[LAK + Landauer transport] Cl at the symmetric Σ5 (210)[001] tilt GB in W (bcc), substitutional (W replaced), solute loading 1.11 atoms per nm² (remark: the same calculation in r2SCAN missed its lab check on pure metals' clean boundaries; may not be converged): ΔγGB (specific resistance change from the clean GB) = 0.050 fΩ m², ASR (area-specific resistance) = 1.65 fΩ m², average reflection probability R = 55.2 %, Landauer conductance per unit cross-sectional area = 0.3350 ×10¹⁵ S/m²